We ran a collision-limit estimate on CCSD(T)//PBE0-D3(BJ) on the gas-phase reaction Mo(CO)3 → Mo(CO)2 + CO (remark: not checked against measurements) and found that its log10 of an upper bound on the high-pressure rate constant in s⁻¹ at 200 °C is -8.5, its log10 of an upper bound on the high-pressure rate constant in s⁻¹ at 300 °C is -3.7 and its log10 of an upper bound on the high-pressure rate constant in s⁻¹ at 400 °C is -0.4.
When the gas-phase dissociative ionization e⁻ + Ti(NHMe)(OMe)3 → Ti(NHMe)(OMe)2 + OCH3⁺ (rearranged) + 2 e⁻ is calculated with ωB97M-V//ωB97X-D3(BJ) (remark: not checked against measurements), the thermochemical threshold Eth(0 K) is 11.07 eV.
When HfCl4 adsorbed on a full inhibitor layer of methanesulfonic acid (bound by MeSO3H + OH* → CH3SO3* + H2O; 4.2 per nm²) on a-HfO2 with a surface OH coverage of 6.7 per nm² (1.19 nm² cell) is calculated with r2SCAN+rVV10 (remark: one patch of a glass that a learned potential made), the net charge of the adsorbed molecule by Bader charge analysis is -0.07 e.
We ran LAK on r2SCAN geometries on an In atom (bonded to 6 O; 2.72 Å from the defect) at an O vacancy holding one H (charge +1; as H on metal; the missing O was bonded to 3 In and 1 Ga; nearest metals In at 2.2 Å, Ga at 2.3 Å, In at 2.3 Å, In at 2.7 Å and Ga at 3.6 Å) in amorphous InGaZnO4 (remark: such values missed their lab check, which had only other elements; a learned potential made the glass) and found that its ¹¹⁵In NMR quadrupolar coupling parameter C_Q is 223 MHz.